Calculated properties

r2SCAN run on Al2Tc (P6222, #180) finished: calculated density = 5.90 g/cm³, energy above the lowest-energy combination of other phases = 39 meV per atom, crystal binding energy relative to isolated atoms = 4.96 eV per atom, total density of states (TDOS) at EF = 0.62 per eV per atom
r2SCAN run on Pd3BH (R3c, #161) finished: calculated density = 9.76 g/cm³, crystal binding energy relative to isolated atoms = 4.36 eV per atom, total density of states (TDOS) at EF = 0.247 per eV per atom
r²SCAN+U run on Cs3CuO3 (P21/c) finished: calculated density = 5.30 g/cm³, energy above the lowest-energy combination of other phases = 47 meV per atom
r²SCAN+rVV10 run on TlAgBi2SnSe2S3 (R3m) finished: calculated density = 7.23 g/cm³, energy above the lowest-energy combination of other phases = 32 meV per atom
r2SCAN run on Pt2LaNaO6 (R3, #146) finished: calculated density = 8.06 g/cm³, energy above the lowest-energy combination of other phases = 93 meV per atom
r2SCAN run on ordered Hf2.5Zr0.5N2 (C2/m, #12) finished: calculated density = 12.33 g/cm³, energy above the lowest-energy combination of other phases = 76 meV per atom, crystal binding energy relative to isolated atoms = 7.20 eV per atom, total density of states (TDOS) at EF = 0.42 per eV per atom
rev-vdW-DF2 run on Nb3B2C2 (R-3m, #166) finished: calculated density = 7.44 g/cm³, energy above the lowest-energy combination of other phases = -5 meV per atom, total density of states (TDOS) at EF = 0.30 per eV per atom
r2SCAN run on Ca2Rh3Sb (R-3m) finished: calculated density = 7.42 g/cm³, energy above the lowest-energy combination of other phases = -4 meV per atom, total density of states (TDOS) at EF = 0.52 per eV per atom
r2SCAN run on NbTiLa2O3N3 (R3, #146) finished: calculated density = 6.56 g/cm³, energy above the lowest-energy combination of other phases = 10 meV per atom, crystal binding energy relative to isolated atoms = 6.74 eV per atom
PBEsol run on W4NbGe2Si8 (I4/mmm, #139) finished: calculated density = 9.59 g/cm³, energy above the lowest-energy combination of other phases = 38 meV per atom, total density of states (TDOS) at EF = 0.17 per eV per atom
r2SCAN run on ordered Hf0.5Zr0.5O2 (P-4m2, #115) finished: calculated density = 8.25 g/cm³, energy above the lowest-energy combination of other phases = 38 meV per atom, crystal binding energy relative to isolated atoms = 7.64 eV per atom
r2SCAN run on Nd2SrB15H2 (P4/mmm, #123) finished: calculated density = 4.37 g/cm³, energy above the lowest-energy combination of other phases = 23 meV per atom, total density of states (TDOS) at EF = 0.08 per eV per atom
r2SCAN run on La2Ca3C10 (Immm, #71) finished: calculated density = 3.50 g/cm³, energy above the lowest-energy combination of other phases = 87 meV per atom, crystal binding energy relative to isolated atoms = 6.21 eV per atom, total density of states (TDOS) at EF = 0.16 per eV per atom
r2SCAN run on PbPt4Rh3O8 (R-3m) finished: calculated density = 11.56 g/cm³, energy above the lowest-energy combination of other phases = 167 meV per atom, crystal binding energy relative to isolated atoms = 4.65 eV per atom, total density of states (TDOS) at EF = 0.22 per eV per atom
r2SCAN run on Ga2Fe2ErC (P4/mmm, #123) finished: calculated density = 8.61 g/cm³, energy above the lowest-energy combination of other phases = 95 meV per atom, total density of states (TDOS) at EF = 0.50 per eV per atom
r2SCAN run on AlScF6 (R-3, #148) finished: calculated density = 2.97 g/cm³, energy above the lowest-energy combination of other phases = -5 meV per atom, crystal binding energy relative to isolated atoms = 5.68 eV per atom